Computed values

| crystal | symmetry | case | method | remark | result |
|---|---|---|---|---|---|
| LaGaSn | P3m1 | - | r2SCAN+rVV10 | - | theoretical band gap 0.0 eV |
| Cu2HgSnSeS3 | Cm | - | Boltzmann equation in r2SCAN | - | share of the lattice thermal conductivity that is tunnelling between modes at 300 K by the Boltzmann equation in r2SCAN 5.33 %; mean width of the phonons, as a share of their frequency, in r2SCAN at 300 K 3.9 % |
| BiMg2O2(AsO4) | Cmcm | - | HSE06 hybrid DFT | - | formation energy -1.9 eV/atom |
| Sc3Co2Ge3 | Cmcm | - | r2SCAN+rVV10 | - | theoretical band gap 0.0 eV |
| Ti3Sn2O10 | Cmm2 | - | evGW0 | - | theoretical band gap 4.0 eV |
| double perovskite Ba2ZnMoO6 | - | (110) surface | r2SCAN+rVV10 | - | ionization energy 5.7 eV |
| SrCd | Pm-3m | - | r2SCAN meta-GGA | - | theoretical band gap 0.0 eV |
| LiCl (lithium chloride) | P6_3mc | - | G0W0 from r2SCAN | - | theoretical least direct gap by G0W0 with spin-orbit coupling 9.38 eV; theoretical excess of the least direct gap over the band gap by G0W0 with spin-orbit coupling 0.00 eV |
| BaSrCeZrO6 | P21 | - | r2SCAN meta-GGA | - | net magnetic moment 0.0 μB/atom |
| Ti4CuO2 | Cmcm | - | r2SCAN meta-GGA | - | phonon-limited resistivity at 300 K along the best direction in r2SCAN, with any correction for spin-orbit coupling 56.56 μΩ cm |
| KScGe2O6 | C2/c | - | r2SCAN meta-GGA | - | bulk modulus 101 GPa |
| BaMgCoN2 | C2/m | temperature: 300, mass of: Mg, mass: 63.0 | Boltzmann equation in r2SCAN, with Mg's mass set to 63 | without scattering by spins | mean lattice thermal conductivity at 300 K by the Boltzmann equation in r2SCAN, with one element's mass changed 4.20 W/(m K); lattice thermal conductivity in its best direction at 300 K by the Boltzmann equation in r2SCAN, with one element's mass changed 5.41 W/(m K); lattice thermal conductivity in its worst direction at 300 K by the Boltzmann equation in r2SCAN, with one element's mass changed 3.03 W/(m K); ratio of the best direction's lattice thermal conductivity to the worst's at 300 K by the Boltzmann equation in r2SCAN, with one element's mass changed 1.78; mean lattice thermal conductivity with one isotope of each element at 300 K by the Boltzmann equation in r2SCAN, with one element's mass changed 4.23 W/(m K); lattice thermal conductivity along a at 300 K by the Boltzmann equation in r2SCAN, with one element's mass changed 3.08 W/(m K) |
| Bi3In5S12 | P-1 | - | HSE06 hybrid DFT | - | theoretical band gap 2.1 eV |
| Gd5Bi3 | P6_3/mcm | - | r2SCAN meta-GGA | - | largest atomic moment 7.55 μB; magnetisation 0.00 T; size of the spin polarisation at Fermi level 0.00 %; lead of parallel spins over the best other order -17 meV per magnetic atom |
| PrCrTeO6 | P-31c | - | r2SCAN+U | - | shear modulus 67 GPa; Young's modulus 176 GPa |
| Au4InSb3 | Cmmm | - | r2SCAN+rVV10 | - | lowest plasma frequency of any direction 7.21 eV; highest plasma frequency of any direction 8.08 eV; plasma frequency along a 7.21 eV; plasma frequency along b 7.43 eV; plasma frequency along c 8.08 eV; root-mean-square Fermi velocity 10.81 10⁵ m/s |
| Sr2Mn2O5 | Pbam | - | Boltzmann equation in the hybrid HSE06 | without scattering by spins | ratio of the best direction's lattice thermal conductivity to the worst's at 300 K by the Boltzmann equation in HSE06 1.55; lattice thermal conductivity in its worst direction at 300 K by the Boltzmann equation in HSE06 4.04 W/(m K); mean lattice thermal conductivity in HSE06 at 300 K 4.88 W/(m K) |
| Sc2Ni2Zn | Immm | (001) surface, non-spin-polarized | r2SCAN meta-GGA | - | work function 2.8 eV |
| CsGaP | Immm | - | HSE06 hybrid DFT | - | net magnetic moment 0.0 μB/atom |
| Bi4Se3S3 | Pmc21 | - | r2SCAN+rVV10 | - | free path beyond which half of the heat is carried at 300 K by the Boltzmann equation in r2SCAN 15.8 nm; mean lattice thermal conductivity with one isotope of each element at 300 K by the Boltzmann equation in r2SCAN 0.99 W/(m K); share of the heat-carrying phonons' scattering that is by four-phonon collisions at 300 K by the Boltzmann equation in r2SCAN 9.3 %; lattice thermal conductivity in its best direction at 300 K by the Boltzmann equation in r2SCAN 1.66 W/(m K) |
| Fe5Co6Al | Immm | (100) surface | r2SCAN meta-GGA | - | work function 4.9 eV |
| ferroelectric lithium tantalate | R3c | - | r2SCAN+rVV10 | - | net magnetic moment 0.0 μB/atom |
| Ca3YIn4 | Im-3m | - | r2SCAN meta-GGA | - | formation energy -0.6 eV/atom |
| CdRh2O4 | Fd-3m | - | HSEsol | - | formation energy -1.1 eV/atom |